Q: What does r²SCAN+rVV10 give for the (101) surface of Al3AsSe2S [Cm]?
A: The γ_surf is 0.7 J/m^2.

Q: What does strained cells' levels (r²SCAN, without spin-orbit coupling) give for Sc2TeS2 [Immm] (temperature: 300, bands: hse06, carriers: electrons, doping: 19)?
A: The conduction-band deformation potential is 3.6 eV.

Task: estimate the DFT (r2SCAN) result for cubic Ti7N8 [#225].
Answer: formation energy from the elements -1.8 eV/atom

Task: estimate the DFT (r2SCAN) result for Ti2VTc [Fm-3m].
Answer: formation energy from the elements -0.3 eV/atom

Task: estimate the r²SCAN, of the electrons alone, at long wavelengths result for rhombohedral Sr2Hf7O16 [#148].
Answer: linear birefringence 0.025 and refractive index n 2.058

Task: estimate the DFT (PBEsol) result for orthorhombic Ni2CuZn2Al10 [#38].
Answer: mean atomic volume 15 Å³/atom

Q: What does hybrid DFT (HSE06) give for Li3Ca4NbSi4 [P-43m]?
A: The computed E_gap is 0.5 eV.

Q: What does r²SCAN+rVV10 give for rhombohedral MoNOF7 [#160]?
A: The formation energy from the elements is -2.0 eV/atom.

Q: What does r²SCAN+rVV10 give for PdSeS [Pca21]?
A: The total magnetic moment per atom is 0.0 μB per atom.

Task: estimate the LDA against the same mixture relaxed again result for tetragonal ordered BeTe0.5Se0.5 [#122] (compare: mixture).
Answer: E(compound) − E(competing-phase mixture) in DFT-LDA 24 meV/atom

Q: What does hybrid DFT (HSE06) give for orthorhombic ZnGa4ON4 [#44]?
A: The computed min. direct gap is 1.78 eV, the computed E_g^SOC is 1.71 eV, the mass density is 5.98 g cm⁻³ and the E_compound − E_competing phases is 58 meV/atom.

Task: estimate the TASK result for rutile tin dioxide.
Answer: computed smallest vertical gap minus fundamental gap at the TASK level 0.00 eV